First-principles data

Formula & Symmetry & Case & Functional & Remark & Bulk modulus [GPa] \\
\hline
CsKPdSi2 & P-6m2 & - & LDA & - & 23 \\
InLaAu2Zn2 & C2/m & - & r2SCAN & - & 86 \\
LuCdSn2 & P4/nmm & - & PBEsol & - & 69 \\
Fe2Co4Pd & R3m & - & MACE-MPA-0 (machine-learned potential) & - & 171 \\
MAX-phase V2GaC & - & - & PBEsol & - & 190 \\
PbGeS2 & P4/mmm & - & PET-OMat-S (machine-learned potential) & - & 63 \\
OsF2I2 & Cmmm & - & rVV10 & - & 22 \\
Zn3Se2Te & P3m1 & - & SevenNet-0 (machine-learned potential) & - & 51 \\
ordered MnRu2Si0.5Ge0.5 & P4/mmm & - & HSE06 & - & 235 \\
In3Ag2Co2Sb3 & P3m1 & - & PBEsol & - & 82 \\
Mn2CrGeS6 & R3 & - & MACE-MPA-0 (machine-learned potential) & - & 61 \\
BaLuTe2Cl & P4/mmm & - & PBEsol & - & 43 \\
Fe6PtPd & C2/m & C2/m order & MACE-MPA-0 (machine-learned potential) & - & 153 \\
ordered Cd0.8Hg0.2S0.2Te0.8 & R3m & - & PBEsol & - & 44 \\
K2CaSnO4 & P2/m & - & SevenNet-l3i5 (machine-learned potential) & - & 75 \\
Sc2InSe & P6_3/mmc & - & PBEsol & - & 76 \\
Ag5Al4 & P-1 & - & SevenNet-0 (machine-learned potential) & - & 91 \\
Ni3Pd & I4/mmm & - & r2SCAN & - & 205 \\
CsRbAgBi & Ama2 & - & r2SCAN & - & 14 \\
ordered Hf0.5Ti0.5VN & Pm & - & SevenNet-l3i5 (machine-learned potential) & doubtful: it relaxed to a cell whose proportions differ from the given one's by over 8% & 222 \\
HgInTeI & P3m1 & - & MACE-MPA-0+D3(BJ) (machine-learned potential) & - & 17 \\
OsNi6Cu & P4/mmm & - & PBEsol & - & 246 \\
L12 Ni3Fe & - & - & PBEsol & - & 223 \\
Ba4AsTe3 & Pm-3m & same cell size and shape as Ba4AsSe3 & r2SCAN & - & 56 \\